bare Ru(0001), ordered monolayer of the phosphonic acid C12H27O3P (R-PO(OH)2 → RPO3* + H2, R = dodecyl), 3.97 molecules per nm², 1 per cell; BEEF-vdW on rev-vdW-DF2 geometries (remark: not checked against measurements); reaction energy per molecule relative to the uncoated surface and gas-phase molecules (negative = favorable): -2.22 eV; Φ_bare: 5.23 eV
unmodified copper (111), ordered monolayer of the phosphonic acid C8H19O3P (R-PO(OH)2 → RPO3H* + ½ H2, R = octyl), 4.55 molecules/nm², 1 per cell; optB88-vdW on rev-vdW-DF2 geometries (remark: not checked against measurements); reaction energy per molecule relative to the uncoated surface and gas-phase molecules (negative = favorable): -2.31 eV
unmodified gold (111), ordered monolayer of the phosphonic acid C12H27O3P (R-PO(OH)2 → RPO3H* + ½ H2, R = dodecyl), 3.43 molecules/nm², 1 per cell; optB88-vdW on rev-vdW-DF2 geometries (remark: not checked against measurements; without the herringbone reconstruction); reaction energy per molecule relative to the uncoated surface and gas-phase molecules (negative = favorable): -1.83 eV
unmodified HfO₂(1̄11) in the monoclinic phase, ordered monolayer of the phosphonic acid C11H25O4P (R-PO(OH)2 → RPO3H* + H*, R = 11-hydroxyundecyl, H* on a surface anion), 4.58 molecules/nm², 2 per cell; r2SCAN+rVV10 on rev-vdW-DF2 geometries (remark: not checked against measurements; a proton has passed between the heads, so the equation gives their average form); reaction energy per molecule relative to the uncoated surface and gas-phase molecules (negative = favorable): -3.90 eV
bare (111) surface of Cu₂O, ordered monolayer of the phosphonic acid C11H25O4P (R-PO(OH)2 → RPO3H* + H*, R = 11-hydroxyundecyl, H* on a surface anion), 3.23 molecules/nm², 1 per cell; rev-vdW-DF2 (remark: not checked against measurements; a non-stoichiometric surface may be more stable; includes a rearrangement of the surface); reaction energy per molecule relative to the uncoated surface and gas-phase molecules (negative = favorable): -3.02 eV; ΔE_rxn per unit area (vs uncoated surface + gas, negative if exothermic): -9.7 eV/nm²
bare wurtzite ZnO(10-10), ordered monolayer of the thiol C8H18S (R-SH → RS* + H*, R = octyl, H* on a surface anion), 4.47 molecules per nm², 3 per cell; rev-vdW-DF2 (remark: not checked against measurements); reaction energy per molecule relative to the uncoated surface and gas-phase molecules (negative = favorable): -2.34 eV; ΔE_rxn per unit area (vs uncoated surface + gas, negative if exothermic): -10.5 eV/nm²
unmodified tantalum (110), ordered monolayer of the phosphonic acid C6H7O3P (R-PO(OH)2 → RPO3H* + ½ H2, R = phenyl), 4.35 molecules/nm², 2 per cell; r2SCAN+rVV10 on rev-vdW-DF2 geometries (remark: not checked against measurements); reaction energy per molecule relative to the uncoated surface and gas-phase molecules (negative = favorable): -3.55 eV; Φ_bare: 5.00 eV
unmodified molybdenum (110), ordered monolayer of the phosphonic acid C4H11O3P (R-PO(OH)2 → RPO3H* + ½ H2, R = butyl), 3.58 molecules/nm², 1 per cell; optB88-vdW on rev-vdW-DF2 geometries (remark: not checked against measurements); reaction energy per molecule relative to the uncoated surface and gas-phase molecules (negative = favorable): -3.19 eV
bare TiN(100), ordered monolayer of the amine C12H27N (R-NH2 → RNH2*, R = dodecyl), 3.74 molecules per nm², 1 per cell; rev-vdW-DF2 (remark: not checked against measurements); reaction energy per molecule relative to the uncoated surface and gas-phase molecules (negative = favorable): -1.73 eV; ΔE_rxn per unit area (vs uncoated surface + gas, negative if exothermic): -6.5 eV/nm²; Φ_bare: 3.20 eV
clean (0001) facet of α-phase Al₂O₃, ordered monolayer of the thiol C8H18S (R-SH → RS* + H*, R = octyl, H* on a surface anion), 2.56 molecules/nm², 1 per cell; rev-vdW-DF2 (remark: not checked against measurements); reaction energy per molecule relative to the uncoated surface and gas-phase molecules (negative = favorable): -2.09 eV; ΔE_rxn per unit area (vs uncoated surface + gas, negative if exothermic): -5.3 eV/nm²
clean (101) facet of anatase-phase TiO₂, ordered monolayer of the thiol C6H6S (R-SH → RS* + H*, R = phenyl, H* on a surface anion), 3.45 molecules/nm², 2 per cell; r2SCAN+rVV10 on rev-vdW-DF2 geometries (remark: not checked against measurements); reaction energy per molecule relative to the uncoated surface and gas-phase molecules (negative = favorable): -1.11 eV
unmodified ZrO₂(1̄11) in the monoclinic phase, ordered monolayer of the alcohol C18H38O (R-OH → RO* + H*, R = octadecyl, H* on a surface anion), 4.51 molecules/nm², 2 per cell; optB88-vdW on rev-vdW-DF2 geometries (remark: not checked against measurements; protons moved, so the layer isn't quite the equation's product); reaction energy per molecule relative to the uncoated surface and gas-phase molecules (negative = favorable): -3.38 eV